First-principles data

hexagonal CoPd in P-6m2, No. 187, lattice fixed to that of CoCu | PBE | density of electronic states g(E) within roughly 0.2 eV on either side of the Fermi level 0.910 states/eV per atom | mean Fermi speed 3.974 10⁵ m/s | degree of spin polarisation around EF -64.04 % | largest local spin magnetic moment μ_spin 1.819 Bohr magnetons; vs expt.: unstrained CoPd (phase not stated): ordered moment = 2 μB (for Co, neutron diffraction)
trigonal HfNb2O6 in P-3m1, No. 164 | PBEsol (remark: doubtful) | density of electronic states g(E) within roughly 0.2 eV on either side of the Fermi level 0.248 states/eV per atom
hexagonal NbTaSe2Te2 in P-6m2, No. 187, pressure: 3 GPa | LDA | density of electronic states g(E) within roughly 0.2 eV on either side of the Fermi level 1.030 states/eV per atom
cubic RuPbGeTaO6 in F-43m, No. 216 | PBE | density of electronic states g(E) within roughly 0.2 eV on either side of the Fermi level 0.331 states/eV per atom | degree of spin polarisation around EF -67.55 % | largest local spin magnetic moment μ_spin 0.775 Bohr magnetons
Ag2MnGeSe4 in I-42m, on the lattice of Ag2MnGeTe4 | PBEsol (remark: doubtful) | density of electronic states g(E) within roughly 0.2 eV on either side of the Fermi level 0.056 states/eV per atom | degree of spin polarisation around EF 65.29 %
tetragonal bismuth (Bi) in P4/nmm, No. 129, pressure: 1.5 GPa | PBEsol | density of electronic states g(E) within roughly 0.2 eV on either side of the Fermi level 0.544 states/eV per atom | mean Fermi speed 13.69 10⁵ m/s
Ag3In3Bi2 in Pm, -2% biaxial strain in the (001) plane | revPBE | density of electronic states g(E) within roughly 0.2 eV on either side of the Fermi level 0.388 states/eV per atom
rhombohedral LiCu in R-3m, No. 166 | PBE | density of electronic states g(E) within roughly 0.2 eV on either side of the Fermi level 0.340 states/eV per atom | mean Fermi speed 8.986 10⁵ m/s